DFT results

YIn3N4 (Pm-3m) was studied in LDA (remark: doubtful), where its density of states within about 0.2 eV of the Fermi level equals 0.018 states/eV per atom.

Within GGA-PBE, matlockite-type SrFCl (No. 129) (under biaxial strain of -1.2% in the (001) plane) is found to have a hole mass (harmonic mean over directions) of 1.636 m_e, an energy relative to the unstrained cell of 1.236 meV/atom and a mean in-plane stress, positive in tension of -0.813 GPa.